Zr<sub>Hf</sub> (site 3 of 3) in trigonal ordered Hf<sub>1.5</sub>Ti<sub>1.5</sub>CN<sub>2</sub> in P3m1 (1 in 12) was studied in MS0, where its density of states within about 0.4 eV of the Fermi level equals 0.305 states/eV per atom.
Within GGA-PBEsol, V<sub>Pt</sub> (q = 0) (site 3 of 5) in tetragonal HfMn<sub>3</sub>Pt<sub>12</sub> in P4/mmm (32-atom cell) is found to have a density of states within about 0.4 eV of the Fermi level of 0.744 states/eV per atom, a spin polarisation near the Fermi level of 30.93 %, a net spin moment of the cell of 24.72 μB and a largest spin moment on one atom of 3.854 μB.
Sc2Mn3Fe in P63/mmc was studied in optB88-vdW, where its density of states within about 0.4 eV of the Fermi level equals 1.177 states/eV per atom, its spin polarisation near the Fermi level equals 2.92 % and its largest spin moment on one atom equals 1.222 μB.
Within MS-PBEl, V<sub>Y</sub> (q = 0) (15-fold site) in orthorhombic Y<sub>3</sub>AlN in Cmcm (30-atom cell) is found to have a density of states within about 0.4 eV of the Fermi level of 0.651 states/eV per atom.
A neutral Sc-on-Ge antisite in ScCoNiGe2 in I-4m2 (25-atom cell) was studied in GGA-PBEsol, where its density of states within about 0.4 eV of the Fermi level equals 0.750 states/eV per atom, its net spin moment of the cell equals 0.000 μB and its largest spin moment on one atom equals 0.000 μB.
Within rev-vdW-DF2, Rh<sub>Cu</sub> (q = 0) in tetragonal RhCu in I4<sub>1</sub>/amd (32-atom cell) is found to have a density of states within about 0.4 eV of the Fermi level of 1.171 states/eV per atom.
V<sub>Ba</sub> (q = 0) (site 3 of 3) in monoclinic Ba<sub>3</sub>LaS<sub>4</sub> in P2/c (32-atom cell) was studied in TM, where its density of states within about 0.4 eV of the Fermi level equals 0.239 states/eV per atom.
tetragonal Sc<sub>4</sub>HfN<sub>4</sub> in I4/m was studied in LAK, where its density of states within about 0.4 eV of the Fermi level equals 0.323 states/eV per atom.
C<sub>B</sub> (q = 0) in tetragonal V<sub>5</sub>B<sub>2</sub>C in I4/mcm (32-atom cell) was studied in r²SCAN, where its density of states within about 0.4 eV of the Fermi level equals 0.392 states/eV per atom.
Within SOGGA, monoclinic NbVMo<sub>3</sub> in C2/c is found to have a density of states within about 0.4 eV of the Fermi level of 0.630 states/eV per atom.
orthorhombic Zr<sub>3</sub>Ir<sub>2</sub>Cu in Cmmm was studied in SCAN+rVV10, where its density of states within about 0.4 eV of the Fermi level equals 0.616 states/eV per atom.
Within HISS, V<sub>Au</sub> (q = 0) in Heusler ScAu<sub>2</sub>Al (32-atom cell) is found to have a density of states within about 0.4 eV of the Fermi level of 0.350 states/eV per atom.
As<sub>Pt</sub> (q = 0) in cubic MgPtAs in F-43m (48-atom cell) was studied in HSE06 (remark: doubtful), where its density of states within about 0.4 eV of the Fermi level equals 0.308 states/eV per atom.
Within r2SCAN+rVV10, orthorhombic Cu<sub>2</sub>GeS<sub>2</sub>Se in Imm2 is found to have a density of states within about 0.4 eV of the Fermi level of 0.079 states/eV per atom.
V<sub>Ag</sub> (q = 0) in monoclinic AgSn<sub>4</sub> in C2/m (30-atom cell) was studied in LDA, where its density of states within about 0.4 eV of the Fermi level equals 0.437 states/eV per atom.
Within GGA-PBEsol, Co<sub>Cu</sub> (next to 8 Al and 3 Ni) in trigonal Ni<sub>2</sub>Cu<sub>4</sub>Al<sub>9</sub> in P-3m1 (1 in 12) is found to have a density of states within about 0.4 eV of the Fermi level of 0.214 states/eV per atom.